{"compound": "orthorhombic K2MgBeP2", "space_group": "Ibam, No. 72", "method": "r2SCAN+rVV10", "enthalpy of formation [eV/atom]": -0.6}
{"compound": "C16H20MnN6O8", "space_group": "P-1", "method": "r2SCAN+rVV10", "electron density-of-states effective mass [m_0]": 2.8, "effective density of states in the conduction band at 300 K [cm⁻³]": 1.2e+20, "energy of the next same-spin conduction band above the lowest conduction band [eV]": 0.34, "separation between the spin-up and spin-down conduction band minima [eV]": 0.02, "density-of-states mass md* for holes [m_0]": 15, "effective DOS Nv (T = 300 K) [cm⁻³]": 1.4e+21}